With HSE06 at r2SCAN's lattice, we obtain for the P–O complex (P_Si–O_i) in low quartz (SiO2) (charge +1, C1 symmetry, local vibrational mode: the 2nd highest of 2, shared by the defect's P and O, in a phonon gap) (remark: its lab check passed, but had no case like this) a harm. freq. of 954 cm⁻¹.
With rev-vdW-DF2, we obtain for the band of the rock of CH3 bonded to Si (mixed with the antisymmetric Si-C stretch of CH3 bonded to Si; the 2nd highest in wavenumber of 3 such; 2 modes per cell) at the reacting site after the step Si-H* + SiMe3(NMe2) → Si-SiMe3* + HNMe2 on Si(110), with one H on each top Si atom (1.3 nm² cell) (remark: the product may have lower forms) an ω_harm (intensity-weighted mean) of 733 cm⁻¹.